| compound | symmetry | system | method | remark | result |
|---|---|---|---|---|---|
| gaseous Al(dmap)I2 | - | 10 Pa in 100 Pa of N2, dmap: 1-dimethylamino-2-propoxide | unimolecular rate theory on r²SCAN-D4//PBE0-D3(BJ) | the same calculation in ωB97M-V missed its lab check on main-group rates | log10 of the total first-order rate constant for one-step unimolecular decomposition, in s⁻¹, at 100 °C -18.8; log10 of the total first-order rate constant for one-step unimolecular decomposition, in s⁻¹, at 200 °C -10.7; log10 of the total first-order rate constant for one-step unimolecular decomposition, in s⁻¹, at 300 °C -5.4; log10 of the total first-order rate constant for one-step unimolecular decomposition, in s⁻¹, at 400 °C -1.7; T(k$_{tot}$ = 0.01 s⁻¹) for one-step unimolecular decomposition 390 °C |
| α-silicon nitride | - | $\mathrm{Hf_{Si}}$, 6c Wyckoff site, 4 N neighbors, mean distance 1.74 Å | DFT-r2SCAN | - | nearest-neighbour distance d$_{NN}$ of Hf (neighbour: N), charge -3 2.06 Å; off-center distance of the Hf dopant, charge state -3 0.35 Å; nearest-neighbour distance d$_{NN}$ of Hf (neighbour: N), charge -4 2.08 Å; off-center distance of the Hf dopant, charge state -4 0.55 Å |
| wurtzite Zn0.67Mg0.33O with Ge on 2.08% of the cation sites and compensating vacancies on 2.08% of the cation sites | - | stress-free, one quasi-random Zn30Mg16GeO48 cell, single domain | DFT-r2SCAN | the same calculation in r2SCAN+rVV10 missed its lab check | d$_{33}$ 14.9 pm/V; d$_{31}$ -6.5 pm/V; d$_{15}$ -10.2 pm/V; d$_{33,f}$ with in-plane substrate clamping, along c 7.68 pm/V |
| single GeSe sheet adopting the SnS crystal structure | - | ε$_{armchair}$ = -2%, zigzag axis fixed, relaxed from a polar configuration | DFT-r2SCAN | not checked against measurements | in-plane lattice constant along armchair 4.658 Å; lattice constant along the zigzag direction 3.753 Å; thickness d (outermost atomic plane to outermost atomic plane) 2.60 Å; armchair component of the polar cation displacement 0.598 Å; 2D in-plane polarisation 504 pC/m; effective charge per metal atom averaged over the polar displacement 4.6 e |
| gas-phase dissociative ionization e⁻ + AlF3(SMe2) → AlF2(SMe2)⁺ + F + 2 e⁻ | - | - | ωB97M-V//ωB97X-D3(BJ) | not checked against measurements | thermochemical threshold E$_{th}$(0 K) 13.08 eV |
| intergranular diffusion of carbon along the Σ3(112)[1-10] symmetrical tilt boundary of bcc molybdenum | - | - | DFT-PBEsol | the same calculation in r2SCAN missed its lab check | E$_{seg}$ relative to the most stable bulk Mo site (negative = bound) -1.33 eV |
| gaseous SiHF2Cl | - | name: chlorodifluorosilane | binary-encounter-Bethe (BEB) theory on Hartree-Fock orbitals with an ωB97M-V threshold | not checked against measurements | k$_{iz}$ (Maxwellian, T$_{e}$ = 2 eV) 4.4e-17 m³/s; k$_{iz}$ (Maxwellian, T$_{e}$ = 3 eV) 5.7e-16 m³/s; k$_{iz}$ (Maxwellian, T$_{e}$ = 5 eV) 5.4e-15 m³/s; k$_{iz}$ (Maxwellian, T$_{e}$ = 10 eV) 3.7e-14 m³/s |
| underdense amorphous InGaZnO$_{4}$ of density 5.24 g/cm³ | - | O atom (bonded to 3 In and 1 Zn; 2.65 Å from the defect) at interstitial H (charge -1; as H on metal; nearest metals Zn at 1.7 Å, Zn at 1.8 Å, In at 3.1 Å, In at 3.4 Å and Zn at 3.7 Å) | LAK on r²SCAN geometries | such values missed their lab check; a learned potential made the glass; the structure isn't a minimum in HSE06; usually not the lowest form at this charge; includes a lasting rearrangement of the glass | ¹⁷O quadrupole coupling constant (C_Q) -2.14 MHz |
| HfO$_{2}$ in the tetragonal P42/nmc structure with Gd replacing 12.5% of the cations, charge-balanced by vacancies on 3.12% of the O sites | - | epitaxially strained to the (111) plane of the polar phase at +2% biaxial strain, in its own lowest-energy orientation, single Hf$_{28}$Gd$_{4}$O$_{62}$ SQS | r²SCAN+rVV10 | this method missed its lab check; the tetragonal cell is distorted, and is tetragonal only on average | orientationally averaged static dielectric constant, clamped cell 32.4; static κ normal to the film at fixed strain, fourfold axis about 55° off the film normal 25.3; lowest eigenvalue of the clamped static dielectric tensor 24.4; middle eigenvalue of the static dielectric tensor at fixed strain 31.5; largest principal static dielectric constant at fixed strain 41.3 |
| asymmetric 48.9° grain boundary (1 -4 0)/(-10 -2 7) (Σ51) in fcc Cu | - | - | PBEsol + Landauer transport | the same calculation in r2SCAN missed its lab check | ASR (area-specific resistance) 0.195 fΩ m²; mean electron reflection probability for incidence from the (1 -4 0) grain 17.6 %; mean electron reflection probability for incidence from the (-10 -2 7) grain 19.1 %; Landauer–Büttiker conductance per unit area 0.9392 ×10¹⁵ S/m² |
| gaseous Te(tBu)F | - | name: (tert-butyl)fluorotellurium | ωB97M-V//ωB97X-D3(BJ) | not checked against measurements | vertical ionization energy 8.17 eV; IP_ad 8.08 eV; vertical electron affinity (VEA) 0.20 eV; adiabatic electron affinity EA_ad 1.01 eV; vertical detachment energy of the anion 1.93 eV |
| metal-insulator-metal stack (amorphous Al$_{2}$O$_{3}$, W(110) electrodes, O excess of 6.2 atoms/nm²) | - | model's 3 O atoms bonded to two Al in the amorphous Al2O3 in a stack | PBEsol on r²SCAN geometries | atoms' shifts narrowly missed their lab check; one small model of the interface; the stack has a lower, rebuilt form; the shift's zero is unsure by a few tenths of an eV | O 1s ΔBE (initial state, mean) vs. the a-Al$_{2}$O$_{3}$ average at 3–5.5 Å from the metal -1.16 eV; minimum initial-state ΔE$_{B}$(O 1s) relative to the mean E$_{B}$ at 3–5.5 Å from the metal in amorphous Al$_{2}$O$_{3}$ -1.71 eV; O 1s ΔBE (initial state, max) vs. the a-Al$_{2}$O$_{3}$ average at 3–5.5 Å from the metal -0.81 eV |
| a-SiO$_{2}$ with an OH site density of 4.1 sites/nm² | - | reaction [C2H3O2]* + Ru(cymene)(chd) → [C2H3O2]Ru(cymene)* + chd (Ru(cymene)(chd) = (1,3-cyclohexadiene)(p-cymene)ruthenium) at a full inhibitor layer of acetic acid (bound by AcOH + OH* → C2H3O2* + H2O; 3.4 per nm²), surface cell area 1.45 nm² | r²SCAN+rVV10 | not checked against measurements; from a constrained structure, not a true saddle; one patch of a glass that a learned potential made; the products lie above the transition state; the slab has a lower form | E$_{TS}$ relative to the separated reactants 2.24 eV |
| In-Ga-Zn oxide (amorphous, 5:1:3 metal atomic ratio) | - | In atom (bonded to 5 O at 2.05 to 2.23 Å), defect-free quenched configuration #3 | r²SCAN with semicore states | such values missed their lab check, which had only other elements; a learned potential made the glass | C_Q (e²qQ/h) of ¹¹⁵In -191 MHz |
| Ga vacancy containing extra H near the interface of amorphous HfO$_{2}$ on amorphous InGa$_{3}$Zn$_{2}$O$_{8}$ | - | at a depth of 3.0 Å in amorphous InGa$_{3}$Zn$_{2}$O$_{8}$ from interface 1 | HISS | one site in one model; the defect moves or rebonds away from this site; includes a wider rearrangement of the stack; the passivant doesn't stay bonded at the defect; its depth differs with its charge; not checked against measurements | E$_{bind}$ of H (isolated-atom reference, positive = stable against loss of the atom), same charge +1 with and without the atom 5.04 eV |
| β-gallium oxide | C2/m | $\mathrm{V_{O}}$-$\mathrm{V_{O}}$, 3-fold Ga-coordinated O site (mean distance 1.91 Å) and 4-fold Ga-coordinated O site (mean distance 2.01 Å), total magnetic moment 1 μB for q = +3 and 0 μB for q = +2, metastable configuration for q = +2 | DFT-r2SCAN | one charge is never the lowest (negative U); the pair isn't bound at some charges; such barriers missed their lab check, and real ones can be far lower | classical electron-capture energy barrier from the crossing of the configuration-coordinate curves, initial charge +3 0.36 eV; Marcus barrier height for electron trapping at the defect with charge +3 0.19 eV |
| α-alumina | - | $\mathrm{Rh_{Al}}$, spin state with total moment 1 μB for defect charge +1 and 0 μB for defect charge 0 | DD-r²SCAN | such values missed their lab check | vertical emission energy for radiative electron capture at charge state +1 6.70 eV; vertical excitation energy from the defect level to the CBM, initial charge state 0 8.71 eV; vertical emission energy for radiative hole capture at charge state 0 1.44 eV; vertical photoionisation energy for hole release from charge state +1 3.45 eV |
| porous OSG low-k dielectric (SiCOH) with Si:CH3 = 3:2 (represented by Si$_{27}$C$_{18}$O$_{45}$H$_{54}$) | - | one triplet O2 molecule, TS geometry at one supercell's bottleneck, centred 2.62 Å from the nearest atom of the empty host, with a closest O–H contact of 2.75 Å | r²SCAN+rVV10 | the glass is a bond-switching model; the search can miss sites where the gas takes an electron or reacts; a lower path may be missing; the top is approximate, as no saddle converged | net AIM charge on the molecule -0.01 e; guest-to-free-molecule spin moment ratio 1; molecular bond length 1.225 Å; largest atomic displacement u$_{max}$ (glass atoms only) 0.26 Å; glass strain energy 0.00 eV |
| In2O3 (Ia-3) with Si on 6.25% of the In sites (1.9×10²¹ cm⁻³) | - | periodic array of neutral dopants, site beside 6 O, at the undoped r2SCAN lattice, site symmetry -3 | DFT-r2SCAN | not checked against measurements; another form is close in energy, and other methods may prefer it | spin-orbit correction to the Fermi energy measured from the conduction band minimum of the undoped host with rigid bands at the same electron density -0.002 eV |
| a-TiO$_{2}$ with an OH site density of 4.1 sites/nm² | - | reaction Mo(CO)6 → Mo(CO)5* + CO, surface cell area 1.46 nm² | ωB97M-V//r²SCAN+rVV10 | r2SCAN+rVV10 missed its lab check on barriers; one patch of a glass that a learned potential made | ΔE‡ (from the adsorbed state) 1.30 eV; E$_{TS}$ relative to the separated reactants 0.56 eV |
| excess K atom in non-crystalline Zr$_{2}$Al$_{2}$O$_{7}$ | - | charge q = +1, average of all cells | PBEsol on r²SCAN geometries | not checked against measurements; a learned potential made the glass; a lower path may be missing | energy barrier to migrate 10 Å from the most stable site 3.35 eV |
| the gas-phase dissociation InFI2 → InFI + I | - | - | ωB97M-V//ωB97X-D3(BJ) | not checked against measurements | D_0 2.50 eV |
| fcc rhodium | - | diffusion of rhodium-site titanium via rhodium vacancies, path: the lowest for long-range travel | DFT-r2SCAN | a rival form or path lies close; the same calculation in PBEsol missed its lab check | migration volume ΔV$_{m}$ = ∂E$_{m}$/∂P 2.6 Å^3; strain derivative of the migration barrier for biaxial strain in the (111) plane (tensile positive), minimum over orientations -104 meV/%; biaxial strain sensitivity of the activation energy for migration, (111) plane, tension positive, signed maximum over orientations -36 meV/%; lowest (signed) strain coefficient of the migration energy among orientations, under uniaxial tension along [100] -107 meV/%; upper limit over orientations of the slope of hopping barrier versus tensile strain, uniaxial loading along [100] 27 meV/% |
| clean Pt(111) | - | one impact of a neutral 14.3 eV Xe atom, θ$_{i}$ = 45° from the normal, impact parameters b$_{1}$ = 1.08 Å and b$_{2}$ = 1.87 Å (both top-layer Pt), T$_{s}$ = 0 K, depth = 0 at the topmost host atom, negative above | r²SCAN molecular dynamics | one trajectory, not a mean | substrate kinetic energy E$_{k}$ at 90.7 fs 1.38 eV; substrate kinetic energy E$_{k}$ at 94.8 fs 2.28 eV; substrate kinetic energy E$_{k}$ at 133.6 fs 3.43 eV; substrate kinetic energy E$_{k}$ at 173.5 fs 3.01 eV; substrate kinetic energy E$_{k}$ at 232.6 fs 1.94 eV; substrate kinetic energy E$_{k}$ at 272.2 fs 2.15 eV |
| parallel-stacked bilayer InSe switched from AbbA BccB to AbbA CaaC by interlayer sliding | - | biaxial strain ε = +2%, site order: bottom to top, uppercase = anion | r²SCAN+rVV10 | this method missed its lab check | Frenkel–Kontorova width of a shear-type domain wall 3.37 nm |
| reaction Ti(CH3CH(CH3)O)4(NH)* → Ti(CH3CH(CH3)O)4* + NH* on N/Ti-terminated TiN(100) | - | - | harmonic transition-state theory on RPBE//rev-vdW-DF2 | the barrier may be too low, as DFT didn't follow the whole path | log10 of the rate constant of the forward reaction in s⁻¹ at 200 °C -5.4; log10 of the rate constant of the forward reaction in s⁻¹ at 300 °C -2.2; log10 of the rate constant of the forward reaction in s⁻¹ at 400 °C -0.1; log10 of the reverse reaction rate per site in s⁻¹ at unit coverages and 300 °C 3.6 |
| amorphous In2O3 | - | O atom (bonded to 4 In at 2.06 to 2.37 Å), defect-free, quenched sample 3 | LAK on r²SCAN geometries | such values missed their lab check; a learned potential made the glass; the sign means little, as η is near 1 | ¹⁷O quadrupole coupling constant (C_Q) 2.93 MHz |
| clean Ru(0001) | - | reaction [C2H3O2]* + HfCp(NMe2)3 → NMe2* + [C2H3O2]Hf(C5H5)(NMe2)2* (HfCp(NMe2)3 = (cyclopentadienyl)tris(dimethylamido)hafnium) at a full inhibitor layer of acetic acid (bound by AcOH → C2H3O2* + ½ H2; 7.6 per nm²), 1.57 nm² supercell, gas pressure 10 Pa | transition-state theory on optB88-vdW//r²SCAN+rVV10 | not checked against measurements; from a constrained structure, not a true saddle; with estimated vibrations | log10 of the forward rate constant from the adsorbed state (s⁻¹) at 250 °C -48.9 |
| polar orthorhombic (Pca21) HfO2 with Ni on 3.12% of the cation sites and compensating vacancies on 1.56% of the O sites | - | stress-free, one quasi-random Hf31NiO63 cell | r²SCAN+rVV10 | not checked against measurements | B$_{VRH}$ 220 GPa; shear modulus G (VRH) 113 GPa |
| H-terminated Si(110) (one H per surface Si atom) | - | band of the Si-H stretch of SiH bonded to three Si (the lower in wavenumber of 2 such; one mode per cell) at the reacting site after the step Si-H* + SiMe3(NMe2) → Si-SiMe3* + HNMe2, 1.3 nm² surface cell | DFT-PBEsol | not checked against measurements; the product may have lower forms; rough, from few k-points | in-plane infrared intensity I$_{x}$ + I$_{y}$ per cell 62 km/mol |
| H-transfer step from adsorbed SiH(CH$_{3}$)$_{3}$ to the Co(0001) surface, SiH(CH$_{3}$)$_{3}$* → Si(CH$_{3}$)$_{3}$* + H* | - | - | r²SCAN+rVV10//rev-vdW-DF2 | not checked against measurements | reaction energy at infinite separation of the adsorbed species -1.19 eV |
| Si0.5Ge0.5(100)-(2×1), with one F on each dimer atom | - | etch step (*Ge)(*Si)SiF2 + HF(g) → (*Si)SiF3 + *GeH (HF breaking the Si-Ge back bond; once the site has reacted with 1 F2), at a site where one Si atom starts bonded to F at 1.59, F at 1.59, Si at 2.34, Ge at 2.38 Å, 1.22 nm² cell | transition-state theory on ωB97M-V//r²SCAN+rVV10 with a CCSD(T) cluster correction | r2SCAN+rVV10 missed its lab check on barriers; one random arrangement of the alloy | base-10 logarithm of the forward rate per unoccupied site in s⁻¹, from the gas at 1 Torr, 25 °C -17.9; base-10 logarithm of the forward rate per unoccupied site in s⁻¹, from the gas at 1 Torr, 250 °C -9.3; base-10 logarithm of the forward rate per unoccupied site in s⁻¹, from the gas at 1 Torr, 600 °C -4.6; log10(k/s⁻¹) from the adsorbed state at 25 °C -15.2; log10(k/s⁻¹) from the adsorbed state at 250 °C -3.5; log10(k/s⁻¹) from the adsorbed state at 600 °C 2.6 |